DFT results

Q: What does GGA-PBEsol give for polar orthorhombic (Pca21) Hf₀.₅Zr₀.₅O₂ with C on 12.5% of the cation sites (cell and ions relaxed to zero stress, single Hf₁₄Zr₁₄C₄O₆₄ SQS cell, single-domain state, 1 along the long axis, 3 along P measured from the fluorite phase) (remark: not checked against measurements; uncertain, as one strain is very soft; functionals disagree widely)?
A: The piezoelectric strain coefficient d33 is -5.4 pm/V.